DFT results

non-crystalline InGaZnO4 formed by cooling at 270 kelvin per picosecond, Ga atom (bonded to 4 O; 2.46 Å from the defect) at interstitial H (charge -1; as a hydroxyl; nearest metals Ga at 2.5 Å, In at 2.7 Å, Zn at 3.0 Å, In at 3.4 Å and In at 3.5 Å) by HSE06 on r2SCAN geometries (remark: such values missed their lab check; a learned potential made the glass; it may ionize in a larger cell; metals trap two of the electrons, and in HSE06 such forms are almost never as stable as charge +1) → ⁷¹Ga QCC (C_Q) -15.9 MHz
amorphous form of Ga2O3, Ga atom (bonded to 5 O; 3.06 Å from the defect) at interstitial H (charge +1; as a hydroxyl; nearest metals Ga at 2.5 Å, Ga at 2.7 Å, Ga at 2.8 Å, Ga at 2.8 Å and Ga at 2.8 Å) by r²SCAN (remark: such values missed their lab check; a learned potential made the glass; the sign means little, as η is near 1) → ⁷¹Ga QCC (C_Q) 10.8 MHz, asymmetry parameter η of the electric field gradient tensor 0.95